Crystal; Symmetry; System; Theory; Result
orthorhombic-I HfO2; Pbca, #61; -; r2SCAN; "depth of the in-gap state of the self-trapped hole 1.72 eV; STH binding energy 0.634 eV"
Ba2Cu2S3; C2/m, #12; -; HSE06; calculated band gap Eg 1.8 eV
V2Pt3; I4/mmm, #139; -; r2SCAN; "maximum local magnetic moment 1.02 μ_B; spontaneous magnetization 0.00 T; absolute value of the spin polarization at EF 0.00 %; energy advantage of parallel spin alignment over the best alternative arrangement -43 meV per magnetic atom"
Tl3NbSe4; I-43m, #217; -; G0W0 with spin-orbit coupling; calculated band gap Eg 2.7 eV
Bi3InS6; R3m, #160; -; r2SCAN; average volume per atom 26 A^3/atom
In3GaO6; R-3, #148; -; r²SCAN+rVV10; "elastic shear modulus 72 GPa; E-modulus 190 GPa"
Nb48GaSi15; P1, #1; (110) slab; r2SCAN; surface formation energy 2.2 J/m²
CsBi4Se7; C2/m; -; HSE06; "calculated direct band gap 1.46 eV; calculated band gap including spin-orbit coupling 0.90 eV"
SrMn2F6; P-31m; (10-11) surface; r²SCAN+U; surface formation energy 0.5 J/m²
CrZr15O32; P1, #1; -; HSE06; calculated band gap Eg 3.0 eV
Hf2AlN MAX phase; P63/mmc, #194; (10-11) slab; r2SCAN; surface formation energy 1.9 J/m²
InRuO4; P21/c, #14; -; r2SCAN; bulk modulus 200 GPa
SrIr; Cmcm; -; r2SCAN; E_f -0.3 eV per atom
BiAsTe3; P21/m, #11; neutral vacant tellurium site; r²SCAN+rVV10; change in net magnetic moment per vacancy 0.00 μ_B
PbMg3Cd8Zn4Te16; I-4, #82; -; HSEsol; "calculated band gap including spin-orbit coupling 1.09 eV; density 5.50 g/cm^3; energy above the lowest-energy combination of other phases 38 meV atom⁻¹"
Ag5Al4; Cmcm; -; r2SCAN; average volume per atom 16 A^3/atom